Mg2PbMnO6 (R3), point defect Sb_Mg (site 1 of 2), 1 out of 8
functional: LDA+U
total spin moment per cell: 13 μB
largest local spin magnetic moment μ_spin: 3.339 μB

ordered SiSe0.75S0.25 (P1)
functional: HSE
remark: doubtful: it includes the strain energy of another functional's geometry
formation energy per atom: -0.4 eV/atom

AgAu3Hg4Se2S2 (P1)
functional: SOGGA
remark: doubtful: it includes the strain energy of another functional's geometry
formation energy per atom: 0.0 eV/atom

BaMgAg (Pnma), point defect Li_Mg, 1 out of 8
functional: r2SCAN+SOC
DOS within ~0.4 eV of EF: 0.654 states/eV per atom

(0 1 0) TaVWSi6 surface (Fmm2), 11.9 Å thick film
functional: r²SCAN
specific surface energy: 2.2 J m-2

MgCu3Zn9 (P-1), point defect V_Zn^{0} (12-fold site), calculated in a cell of 26 atoms
functional: vdW-DF-C09
DOS within ~0.4 eV of EF: 0.231 states/eV per atom

RbTlIn2I3Cl (Pm)
functional: PET-MAD-S 1.6 (machine-learned potential)
bulk elastic modulus: 10 GPa

Li2SrSe2 (P-3m1)
functional: GGA-PBEsol
formation energy per atom: -1.6 eV/atom